When a substitutional Ge impurity at the Ga site (Ge(Ga)) in Ca2GaIrO6 (C2/m, No. 12) (1 in 4) is calculated with r2SCAN, the density of states within about 0.4 eV of the Fermi level is 0.304 states/eV per atom, the spin polarisation near the Fermi level is -72.77 %, the net spin moment of the cell is 6.996 μB and the largest spin moment on one atom is 0.848 μB.

We ran PBEsol on a (110)-oriented Cu2ZnZr surface (Fm-3m, No. 225) (4.3 Å film) and found that its work function is 4.27 eV.

We ran r2SCAN on C2Ta2V (Immm, No. 71) and found that its density of states within about 0.4 eV of the Fermi level is 0.430 states/eV per atom.

We ran rev-vdW-DF2 on a nanosheet of CoS3Sb (C2/m, No. 12) (1 layer) (remark: doubtful: the gap is so narrow that the bands may be inverted) and found that its hole mass (harmonic mean over directions) is 0.766 m_e.

We ran SOGGA on a substitutional Cd impurity at the Sb site (Cd(Sb)) in AlC2Hf4Sb (P-6m2, No. 187) (1 in 4) and found that its substitution energy is 0.26 eV.

When AgGeP3Si (Cm, No. 8) is calculated with PBEsol+D3(BJ), the density of states within about 0.2 eV of the Fermi level is 0.095 states/eV per atom.

When a substitutional Pd impurity at the Cu site (Pd(Cu)) (next to 12 Co, 3 Cu and 1 Nb) in Co8Cu2NbTi (Cm, No. 8) (1 in 6) is calculated with r²SCAN+rVV10 (remark: doubtful: it includes the strain energy of another functional's geometry), the substitution energy is -0.79 eV.

When a neutral vacancy on the Nb sublattice (V(Nb)) (site 3 of 3) in Nb7Pt (R-3m, No. 166) (32-atom cell, Pt-rich) is calculated with r2SCAN, the defect formation energy is 3.27 eV.

We ran r²SCAN+SOC on a (11-20)-oriented Al2Ga3P4Sb surface (R3m, No. 160) (3.9 Å film) and found that its ionization potential is 5.74 eV.

We ran HSE06 on a neutral Be interstitial (Be(i)) in BeO6V2 (C2, No. 5) (36-atom cell) and found that its computed widest gap near the Fermi level is 2.495 eV, its computed gap between filled and empty levels is 2.495 eV and its net spin moment of the cell is 2 μB.

We ran PBEsol on Al4FeMn8V3 (Pm-3m, No. 221) (remark: doubtful) and found that its volume is 11.7 Å³ per atom.

When a substitutional Ge impurity at the Sb site (Ge(Sb)) (site 4 of 6) in ordered In0.625Al0.375Sb (Amm2, No. 38) (1 in 16) is calculated with PBEsol, the computed widest gap near the Fermi level is 0.214 eV and the computed gap between filled and empty levels is 0.000 eV.